Compound  Symmetry  Theory  Result
Ca2GaIrO6  P21/c  r²SCAN  largest sphere-integrated spin magnetisation 0.78 μB; total energy of the lowest non-AM ordering minus that of the lowest AM ordering -18 meV per magnetic atom
Co4Ir3  I4/mmm  r²SCAN  largest sphere-integrated spin magnetisation 2.13 μB